[PBE0-D3(BJ)/SMD//B3LYP-D4] Ti–N hydrolysis step in wet etching of surface-oxidized titanium nitride by pure water (Ti(OH)₃-NHTi(OH)₃ cluster), hydrolytic cleavage in neat water with 3 additional explicit waters (remark: this method missed its lab check; the metal has fewer neighbors than in many solids, so may react far more easily than its film; the metal may hold too few waters; ωB97M-V's barriers on metals are below measured ones; forms with a further bridge, which can be much lower, were left out): Gibbs energy barrier at 25 °C (largest rise from the reactants or any minimum reached first) = 22.7 kJ/mol, log10 of the Eyring rate per bond in s⁻¹ (25 °C, in pure water) = 8.8
[ωB97M-V/SMD//B3LYP-D4] the aqueous cleavage of the Ge-H bond of Ge(SiH3)3-H (a cluster model of SiGe) by water (helped by H3PO4), 3 further explicit waters, etchant at 1 mol/L, direct path with no adduct (remark: this method missed its lab check; ωB97M-V's barriers for Ge and SiGe are far above those from measured etch rates): Gibbs energy barrier at 25 °C (largest rise from the reactants or any minimum reached first) = 150.2 kJ/mol, log10 of the Eyring rate per bond in s⁻¹ (25 °C, 1 mol/L of etchant) = -13.5, log10 of the second-order Eyring rate constant per bond in L mol⁻¹ s⁻¹ (25 °C, dilute limit) = -13.5
[r2SCAN-D4/SMD//B3LYP-D4] the aqueous cleavage of the Si-N bond of Si(NHSiH3)(NH2)2-NH2 (a cluster model of silicon nitride) by water (helped by NH3), 3 further explicit waters, etchant at 1 mol/L, an alternative to the lowest path found, associative path (remark: this method missed its lab check; ωB97M-V's Si-N barriers are far below those from measured etch rates): Gibbs energy barrier at 25 °C (largest rise from the reactants or any minimum reached first) = 50.1 kJ/mol
[ωB97M-V/SMD//B3LYP-D4] F⁻-mediated splitting of Sc(OH)₂(H₂O)-OSc(OH)₂(H₂O) (Sc₂O₃ model cluster) at its Sc–O bond under aqueous conditions, 1 M etchant, 3 more waters treated explicitly, bond from the metal to the incoming group forms first (remark: this method missed its lab check; the metal has fewer neighbors than in many solids, so may react far more easily than its film; the metal may hold too few waters; ωB97M-V's barriers on metals are below measured ones; forms with a further bridge, which can be much lower, were left out): Gibbs energy barrier at 25 °C (largest rise from the reactants or any minimum reached first) = 31.2 kJ/mol, log10 of the Eyring rate per bond in s⁻¹ (25 °C, 1 mol/L of etchant) = 7.3
[PBE0-D3(BJ)/SMD//B3LYP-D4] the aqueous cleavage of the Si-N bond of SiH(OH)2-NHSiH3 (a cluster model of silicon nitride) by OH⁻ with N(CH3)4⁺, 3 further explicit waters, etchant at 1 mol/L, its parts already together, associative path (remark: this method missed its lab check; ωB97M-V's Si-N barriers are far below those from measured etch rates): Gibbs energy barrier at 25 °C (largest rise from the reactants or any minimum reached first) = 58.8 kJ/mol, log10 of the Eyring rate per bond in s⁻¹ (25 °C, 1 mol/L of preassociated etchant) = 2.5
[LC-ωPBE-D3(BJ)/SMD//B3LYP-D4] the aqueous cleavage of the Si-O bond of Si(OSiH3)3-OH (a cluster model of SiO2) by water (helped by H2SO4), 3 further explicit waters, etchant at 1 mol/L, its parts already together, associative path (remark: this method missed its lab check): Gibbs energy barrier at 25 °C (largest rise from the reactants or any minimum reached first) = 73.1 kJ/mol, log10 of the Eyring rate per bond in s⁻¹ (25 °C, 1 mol/L of preassociated etchant) = 0.0
[LC-ωPBE-D3(BJ)/SMD//B3LYP-D4] aqueous cleavage of the Si-Si bond of Si(OSiH3)2(SiH3)-SiH3 (a cluster model of silicon under its native oxide) by F⁻, 3 additional explicit H₂O, etchant at 1 mol L⁻¹, alternative pathway (associative) rather than the lowest found (remark: this method missed its lab check; rough, as a constrained structure stands in for a saddle): Gibbs energy barrier at 25 °C (largest rise from the reactants or any minimum reached first) = 76.2 kJ/mol
[ωB97M-V/SMD//B3LYP-D4] aqueous cleavage of the Si-Sb bond of SiH2(OH)-SbH2 (a cluster model of antimony-doped silicon) by OH⁻ with N(CH3)4⁺, direct mechanism with no adduct intermediate, 3 additional explicit waters, preformed etchant complex at 1 mol/L (remark: this method missed its lab check): Gibbs energy barrier at 25 °C (largest rise from the reactants or any minimum reached first) = 56.7 kJ/mol, log10 of the Eyring rate per bond in s⁻¹ (25 °C, 1 mol/L of preassociated etchant) = 2.9
[PBE0-D3(BJ)/SMD//B3LYP-D4] water-phase oxidation of Ge-H in the germanium model cluster Ge(GeH₃)₃-H by H₂O₂ with NH₃, microsolvated by 3 additional waters, 1 M etchant with its components preassociated, oxidation in a single step (remark: this method missed its lab check; ωB97M-V's barriers for Ge and SiGe are far above those from measured etch rates): Gibbs energy barrier at 25 °C (largest rise from the reactants or any minimum reached first) = 120.0 kJ/mol, log10 of the Eyring rate per bond in s⁻¹ (25 °C, 1 mol/L of preassociated etchant) = -8.2
[ωB97M-V/C-PCM//B3LYP-D4] the aqueous oxidation of the Si-Ge bond of SiH(GeH3)2-GeH3 (a cluster model of SiGe) by H2SO5, 3 further explicit waters, etchant at 1 mol/L, its parts already together, one-step oxidation (remark: this method missed its lab check; another saddle is lower in this method; ωB97M-V's barriers for Ge and SiGe are far above those from measured etch rates): Gibbs energy barrier at 25 °C (largest rise from the reactants or any minimum reached first) = 163.6 kJ/mol, log10 of the Eyring rate per bond in s⁻¹ (25 °C, 1 mol/L of preassociated etchant) = -15.9
[PBE0-D3(BJ)/SMD//B3LYP-D4] the aqueous oxidation of the Si-Ge bond of SiH(GeH3)2-GeH3 (a cluster model of SiGe) by H2O2 with F⁻, 3 further explicit waters, etchant at 1 mol/L, its parts already together, multistep oxidation (remark: this method missed its lab check; ωB97M-V's barriers for Ge and SiGe are far above those from measured etch rates): Gibbs energy barrier at 25 °C (largest rise from the reactants or any minimum reached first) = 98.4 kJ/mol, log10 of the Eyring rate per bond in s⁻¹ (25 °C, 1 mol/L of preassociated etchant) = -4.4
[ωB97M-V/C-PCM//B3LYP-D4] the aqueous cleavage of the Si-Si bond of SiH2(OH)-SiH3 (a cluster model of silicon) by acid hydrolysis with H3O⁺, 3 further explicit waters, etchant at 1 mol/L, an alternative to the lowest path found, associative path (remark: this method missed its lab check; probably too high, as the hydronium must stay beside the bond): Gibbs energy barrier at 25 °C (largest rise from the reactants or any minimum reached first) = 176.6 kJ/mol
[ωB97M-V/C-PCM//B3LYP-D4] Al–O bond cleavage in AlF₂(H₂O)-OAl(OH)₂(H₂O) (a cluster model of Al₂O₃) by HF₂⁻ in aqueous solution, 1 M etchant, 3 more waters treated explicitly, bond from the metal to the incoming group forms first (remark: this method missed its lab check; the metal has fewer neighbors than in many solids, so may react far more easily than its film; the metal may hold too few waters; ωB97M-V's barriers on metals are below measured ones; forms with a further bridge, which can be much lower, were left out): Gibbs energy barrier at 25 °C (largest rise from the reactants or any minimum reached first) = 35.1 kJ/mol, log10 of the Eyring rate per bond in s⁻¹ (25 °C, 1 mol/L of etchant) = 6.7
[DLPNO-CCSD(T)/CBS//B3LYP-D4 plus ωB97M-V/SMD solvation] wet-etch reaction in which aqueous HF₂⁻ breaks the Si-Si bond of silicon modeled as a SiH(SiH₃)₂-SiH₃ cluster, no additional explicit H2O molecules, 1 mol/L etchant, direct route without an adduct (remark: this method missed its lab check; B3LYP-D4 and ωB97M-V disagree, so the saddle may be misplaced; a lower path may exist; with so few waters the barrier may be far off): Gibbs energy barrier at 25 °C (largest rise from the reactants or any minimum reached first) = 92.3 kJ/mol, log10 of the Eyring rate per bond in s⁻¹ (25 °C, 1 mol/L of etchant) = -3.4
[r2SCAN-D4/SMD//B3LYP-D4] Ge–N bond cleavage in GeF₃-NHGe(OH)₃ (a cluster model of an oxidized germanium nitride surface) by OH⁻ in aqueous solution, 3 additional explicit H₂O, etchant at 1 mol L⁻¹, alternative pathway (associative) rather than the lowest found (remark: this method missed its lab check; rough, as a constrained structure stands in for a saddle): Gibbs energy barrier at 25 °C (largest rise from the reactants or any minimum reached first) = 28.0 kJ/mol
[ωB97M-V/SMD//B3LYP-D4] F⁻-mediated splitting of Zr(OH)₃-OZr(OH)₃ (ZrO₂ model cluster) at its Zr–O bond under aqueous conditions, microsolvated with 1 extra explicit H₂O, c(etchant) = 1 mol L⁻¹, new group adds to the metal first (remark: this method missed its lab check; the metal has fewer neighbors than in many solids, so may react far more easily than its film; the metal may hold too few waters; with so few waters the barrier may be far off; ωB97M-V's barriers on metals are below measured ones; forms with a further bridge, which can be much lower, were left out): Gibbs energy barrier at 25 °C (largest rise from the reactants or any minimum reached first) = 61.3 kJ/mol, log10 of the Eyring rate per bond in s⁻¹ (25 °C, 1 mol/L of etchant) = 2.0
[ωB97M-V/SMD//B3LYP-D4] Si–H bond scission by HF(aq) in the SiH(SiH₃)(OH)–H cluster model of Si, 3 additional explicit water molecules, 1 M etchant, associative mechanism (remark: this method missed its lab check): Gibbs energy barrier at 25 °C (largest rise from the reactants or any minimum reached first) = 64.3 kJ/mol, log10 of the Eyring rate per bond in s⁻¹ (25 °C, 1 mol/L of etchant) = 1.5, log10 of the second-order Eyring rate constant per bond in L mol⁻¹ s⁻¹ (25 °C, dilute limit) = 1.5
[ωB97M-V/C-PCM//B3LYP-D4] H₃PO₄-mediated splitting of the Ge–O bond in the GeF₃-OSi(OH)₃ cluster model of germanium silicate in aqueous media, 3 additional explicit H₂O, etchant at 1 mol L⁻¹, alternative pathway (associative) rather than the lowest found (remark: this method missed its lab check; rough, as a constrained structure stands in for a saddle): Gibbs energy barrier at 25 °C (largest rise from the reactants or any minimum reached first) = 65.7 kJ/mol
[ωB97M-V/SMD//B3LYP-D4] aqueous Cd(OH)(H₂O)₂-SH + HF reaction (Cd–S cleavage, CdS cluster model), 1 M etchant, 3 more waters treated explicitly, bond from the metal to the incoming group forms first (remark: this method missed its lab check; the metal has fewer neighbors than in many solids, so may react far more easily than its film; the metal may hold too few waters; ωB97M-V's barriers on metals are below measured ones): Gibbs energy barrier at 25 °C (largest rise from the reactants or any minimum reached first) = 63.9 kJ/mol, log10 of the Eyring rate per bond in s⁻¹ (25 °C, 1 mol/L of etchant) = 1.6
[ωB97M-V/SMD//B3LYP-D4] Si–Si bond breaking by HF attack on Si(SiH₃)(OH)₂-SiH₃ in water (cluster model for Si), microsolvated with 1 extra explicit H₂O, c(etchant) = 1 mol L⁻¹, associative mechanism, an alternative to the lowest path found (remark: this method missed its lab check): Gibbs energy barrier at 25 °C (largest rise from the reactants or any minimum reached first) = 94.6 kJ/mol
[PBE0-D3(BJ)/SMD//B3LYP-D4] the aqueous cleavage of the Si-B bond of SiH2(OH)-BH3⁻ (a cluster model of boron-doped silicon) by F⁻ with NH4⁺, 3 further explicit waters, etchant at 1 mol/L, its parts already together, direct path with no adduct (remark: this method missed its lab check): Gibbs energy barrier at 25 °C (largest rise from the reactants or any minimum reached first) = 116.5 kJ/mol, log10 of the Eyring rate per bond in s⁻¹ (25 °C, 1 mol/L of preassociated etchant) = -7.6
[r2SCAN-D4/SMD//B3LYP-D4] the aqueous cleavage of the Y-O bond of YF2(H2O)-OY(OH)2(H2O) (a cluster model of Y2O3) by HCl, 3 further explicit waters, etchant at 1 mol/L, its parts already together, a path on which the metal first binds the new group (remark: this method missed its lab check; the metal has fewer neighbors than in many solids, so may react far more easily than its film; the metal may hold too few waters; ωB97M-V's barriers on metals are below measured ones; forms with a further bridge, which can be much lower, were left out): Gibbs energy barrier at 25 °C (largest rise from the reactants or any minimum reached first) = 35.3 kJ/mol, log10 of the Eyring rate per bond in s⁻¹ (25 °C, 1 mol/L of preassociated etchant) = 6.6
[LC-ωPBE-D3(BJ)/SMD//B3LYP-D4] the aqueous cleavage of the Ge-O bond of Ge(OH)3-OGe(OH)3 (a cluster model of GeO2) by F⁻, no further explicit waters, etchant at 1 mol/L, associative path (remark: this method missed its lab check; the vibrations don't confirm a saddle; with so few waters the barrier may be far off): Gibbs energy barrier at 25 °C (largest rise from the reactants or any minimum reached first) = 62.2 kJ/mol, log10 of the Eyring rate per bond in s⁻¹ (25 °C, 1 mol/L of etchant) = 1.9
[r2SCAN-D4/SMD//B3LYP-D4] oxidative attack of aqueous H₂O₂, together with HF, on the Si–Ge bond of the SiGe model cluster Si(OH)₃-GeH₃, 3 additional explicit water molecules, 1 M preassociated etchant, stepwise oxidation (remark: this method missed its lab check; ωB97M-V's barriers for Ge and SiGe are far above those from measured etch rates): Gibbs energy barrier at 25 °C (largest rise from the reactants or any minimum reached first) = 53.7 kJ/mol, log10 of the Eyring rate per bond in s⁻¹ (25 °C, 1 mol/L of preassociated etchant) = 3.4